DFT results

At the r2SCAN+D3(BJ) level, the (110) surface of Ga2PSb [I-42d] (16.3 Å film) shows an E<sub>vac</sub> − E<sub>CBM</sub> of 4.04 eV.